DFT results

r²SCAN predicts that a Sn-on-Si substitution paired with a C-on-Si substitution in low quartz (SiO2) (remark: the host may rearrange around C_Si–Sn_Si(-1); the host may rearrange around C_Si–Sn_Si(-2)) has a transition level above valence band (-1/-2) of 4.91 eV.
HSE predicts that the (2 1 0) face of Ca6ZrSe8 (Fm-3m, No. 225) (terminated by Se over 2 Ca (out of Ca2ZrSe2), Se, Ca2Se2 (out of Ca4Se2) and Se, from the bulk band edges) has an electron affinity of 2.86 eV.
r²SCAN predicts that a randomly mixed alloy of TaxSc1−xB2 (x = 0.25) (P6/mmm, No. 191) has a volume of 9.7 Å³ per atom.
HSE gives the (1 1 0) face of Sr3Fe2O8 (C2/m, No. 12) (terminated by a half-occupied layer of Sr over Sr and O, from the bulk band edges) an ionization potential of 4.72 eV.
r²SCAN predicts that the (1 0 0) face of CuPS3 (P4_2/mnm, No. 136) (terminated by 2 S over S) has a theoretical gap at face of 1.41 eV.
r2SCAN+U gives the (0 0 1) face of Ba6Mn5O16 (Cmce, No. 64) (terminated by a half-occupied layer of O over Mn) a surface energy of 0.90 J/m².
r²SCAN gives the (1 1 4) face of Ni5Zn2Al (I4/mmm, No. 139) (terminated by Ni5Zn2Al over Ni5Zn2Al) a work function of 4.86 eV.
r2SCAN+rVV10 gives the (1 0 1) face of As2SeS2 (P2_1/c, No. 14) (terminated by AsSeS over As2S2, from the bulk band edges) an electron affinity of 4.64 eV.
HSE gives a Zr-on-La substitution in triclinic La2W2O9 (Wyckoff site 2i, x = 0.34, y = 0.85, z = 0.74) (remark: further charges may be stable) a transition level above valence band (+1/0) of 3.77 eV and a transition level below conduction band (+1/0) of 0.72 eV.
r2SCAN+rVV10 gives the (1 1 0) face of Cu2Al2Te3Se (C2, No. 5) (terminated by Se over Al, from the bulk band edges) an electron affinity of 3.69 eV.
HSE gives interstitial Ru (Ru_{i}) diffusion in diamond-cubic Si (net charge 0, unpaired electrons: 2) (remark: By the program's test, r2SCAN's top is a crossing of two electronic states, and not a smooth saddle) a migration barrier (in all three dimensions) of 1.11 eV.
r2SCAN with HSE06 band edges gives a C-on-N substitution in Hf2N2Se (P6_3/mmc, No. 194) (under the most favorable growth conditions for the defect) a formation energy with Fermi level at valence band top (charge +3) of 2.28 eV, a formation energy with Fermi level at valence band top (charge +2) of 2.05 eV, a formation energy with Fermi level at valence band top (charge +1) of 2.22 eV, a formation energy with Fermi level at valence band top (charge 0) of 1.96 eV and a formation energy with Fermi level at valence band top (charge -1) of 2.23 eV.
r2SCAN+U predicts that a randomly mixed alloy of Ti3VO7 (P1, No. 1) has a mixing energy of -37.6 meV/atom, an interaction parameter of -0.551 eV per shared site, a net spin moment of 0.27 μB/atom, a density of 4.36 g/cm³ and a volume above Vegard's law of 0.1 %.
HSE predicts that S on N's site in Ba2NH (R-3m) (remark: further charges may be stable) has a transition level above valence band (+1/0) of 1.98 eV and a transition level below conduction band (+1/0) of 0.00 eV.
HSE gives a randomly mixed alloy of Sc2Te1.125Se1.875 (Fddd, No. 70) a theoretical band gap with spin-orbit coupling of 0.76 eV, a theoretical least direct gap of 0.98 eV, a theoretical gap bowing of 0.46 eV and a bowing with spin-orbit coupling of 0.52 eV.
r2SCAN+rVV10 predicts that Sn4SbSe7 (Cm, No. 8) has a volume of 26.9 Å³ per atom.